Hf4CN3 [R-3m] (compare: mixture) was studied in DFT-PBEsol, where its band gap in PBEsol equals 0.00 eV.